DFT results

compound	symmetry	case	method	remark	surface energy σ [J m-2]
TaCuGe	Pnma	(001) surface, 3.7 Å film	DFT-HSE06	doubtful: it includes the strain energy of another functional's geometry	2.00
rhombohedral Ga4NiPd2Ca(10-10) surface	R-3m, no. 166	4.8 Å thick layer	DFT-HSE06	doubtful: it includes the strain energy of another functional's geometry	1.09